Q: What does HSE06+D3(BJ) give for HfSe₃ (hafnium triselenide) in P2₁/m (+0.75% strain applied along the [010] axis)?
A: The V/N is 22.4 Å³/atom.

Q: What does HSE06 give for AuCu₂SbS₄ in I4̄2m (-2% strain applied along the [001] axis)?
A: The V/N is 20.8 Å³/atom.